Formula	Space group	Case	Functional	Remark	Surface energy [J/m²]
TiIr2	Cmmm	(010) surface, 5.9 Å film	DFT-r2SCAN	-	3.17
(010)-oriented GaAlNSb surface	Cc	11.2 Å film	DFT-HSE06	-	0.58
(110)-oriented CuIn₃ surface	P2₁/m	10.6 Å film	DFT (LDA)	doubtful: it includes the strain energy of another functional's geometry	0.69
NbCo2B2	Cmc21	(010) surface, 9.5 Å film	DFT-r2SCAN	-	3.28